DFT results

According to r2SCAN meta-GGA, Al₂CaTe₄ [P4/nbm] (+1% isotropic strain within the (001) plane) has a static permittivity of 13.6.

According to GAM, AgN₂P [I4̄2d] has a static permittivity of 12.0.

According to r2SCAN+D3(BJ)-ATM, Fr₂I₂K₂O [I4/mmm] has a static permittivity of 6.5.

At the GGA-PBEsol level, Ba4SSe3 [Cmmm] (+2.4% biaxial strain in the (100) plane, other dimensions held) shows a static permittivity of 16.0.

According to GGA-PBEsol, CaMg2Se3 [Immm] has a static permittivity of 18.4.

According to r2SCAN meta-GGA, SrB2PtO6 [R-3] (+1% biaxial strain in the (11-20) plane) has a static permittivity of 8.4.

At the GGA-PBEsol level, InN₄ScY₂ [Cmmm] (remark: doubtful) shows a static permittivity of 94.7.

According to GGA-PBEsol, AlInLa₂O₆ [P2₁/c] has a static permittivity of 23.5.